Simulation summary

crystal	system	functional	remark	E_mix (reference: NbWS4 and NbWTe4 sheets of the same type) [meV per atom]
WNbTeS3	isolated sheet	PW91	doubtful: it includes the strain energy of another functional's geometry	17.83